compound & case & method & remark & result \\
\hline
non-crystalline ZrSiO4 & one H2O molecule, at one cell's lowest site, centred 1.96 Å from the nearest atom of the undisturbed glass, closest contact H to O 1.60 Å, at rest & r²SCAN+rVV10 & a learned potential made the glass; bonds of the glass change; for the intact gas, which may also react with the glass & harmonic wavenumber of the guest with the glass held still (7th highest mode) 420 cm-1; harmonic wavenumber of the guest with the glass held still (8th highest mode) 270 cm-1; harmonic wavenumber of the guest with the glass held still (9th highest mode) 260 cm-1 \\
non-crystalline GeS2 & one CH4 molecule, at one cell's lowest site, centred 3.13 Å from the nearest atom of the undisturbed glass, closest contact H to S 2.91 Å, at rest & r²SCAN+rVV10 & a learned potential made the glass & harmonic wavenumber of the guest with the glass held still (highest mode) 3140 cm-1; harmonic wavenumber of the guest with the glass held still (2nd highest mode) 3130 cm-1; harmonic wavenumber of the guest with the glass held still (3rd highest mode) 3110 cm-1; harmonic wavenumber of the guest with the glass held still (4th highest mode) 3000 cm-1; harmonic wavenumber of the guest with the glass held still (5th highest mode) 1530 cm-1; harmonic wavenumber of the guest with the glass held still (6th highest mode) 1510 cm-1 \\